Calculated properties

r²SCAN+rVV10 gives tetragonal AgAlSe2(101) on a chalcopyrite MgGeAs2(101) substrate, coincidence cell 2 (remark: this method missed its lab check) a conduction band lineup (AgAlSe2 measured from MgGeAs2) of -0.06 eV.